Computed values

According to DFT-HSE06, Mg₂TeS (space group R3m) has a calculated energy band gap of 2.36 eV. At the r2SCAN+rVV10 level, Ru₂I₃Cl₃ (space group Pm) shows a calculated energy band gap of 0.00 eV. According to DFT-r2SCAN, Pd₆Au₅Te (space group Immm) has a calculated energy band gap of 0.00 eV. At the DFT-r2SCAN level, Sc3ZrSb2 (space group P-4m2) shows a calculated energy band gap of 0.00 eV. At the DFT-HSE06 level, ZnIr₂Te₄ (space group Fd3̄m) shows a calculated energy band gap of 1.04 eV. According to GW (G₀W₀@r2SCAN), CoAs₂O₆ (space group P3̄1m) has a calculated energy band gap of 3.92 eV. According to DFT-HSE06, Ag₂GaCrF₈ (space group Cmmm) has a calculated energy band gap of 4.06 eV. At the DFT-r2SCAN level, MnFe14Si (space group Cmmm) shows a calculated energy band gap of 0.00 eV.